Ca2MgO3 in Immm (at 4.5 GPa) was studied in CAM-B3LYP, where its calculated minimum vertical band gap equals 9.417 eV. Sr2Mg3O5 in Immm (-0.8% uniaxial strain along [001]) was studied in DFT (r2SCAN), where its length of lattice vector a equals 3.385 angstrom, its b lattice parameter equals 4.122 angstrom, its cell length c equals 18.43 angstrom, its theoretical density equals 4.239 g cm⁻³, its average nearest-neighbour interatomic distance equals 2.127 angstrom and its shortest Sr nearest-neighbour distance equals 2.614 angstrom. Within SevenNet-l3i5 (machine-learned potential), ZrTi3Si4 in Pm (remark: without LO-TO splitting) is found to have a top zone-centre optical mode of 429 cm⁻¹. MnOsSi4 in P4/mmm was studied in DFT (PBEsol), where its mean atomic volume equals 13.6 Å^3/atom. SrBi2O6 in P-31m was studied in DFT (PBEsol), where its lowest ω_opt(Γ) (< 0 if imaginary) equals 81.66 cm⁻¹, its directionally averaged lattice thermal conductivity κL at room temperature equals 5.096 W/m-K, its lattice contribution to the thermal conductivity normal to the c axis at room temperature equals 6.078 W/m-K, its lattice thermal conductivity parallel to c (300 K) equals 3.131 W/m-K and its direction-averaged lattice contribution to the thermal conductivity at room temperature with every element isotopically pure equals 5.103 W/m-K. tetragonal iron disilicide (-2.4% biaxial strain in the (001) plane, other dimensions held) was studied in HISS, where its density of electronic states g(E) within roughly 0.2 eV on either side of the Fermi level equals 0.199 states/eV per atom, its mean Fermi velocity ⟨vF⟩ equals 3.844 10⁵ m/s, its strain energy per atom equals 24.39 meV per atom and its average in-plane stress (tensile positive) equals -14.63 GPa. ScHfTi2N4 in P2/m was studied in hybrid DFT (HSE06), where its calculated band gap equals 0.00 eV. Within hybrid DFT (HSE06), TlTeS in P1 (+2.25% biaxial strain in the (001) plane, other dimensions held) is found to have a calculated band gap of 1.78 eV.